Computed values

With r2SCAN, we obtain for Mg_Sc in Ra2ScSbO6 (space group Fm-3m) (site fraction 1/4) a substitution energy of 4.86 eV.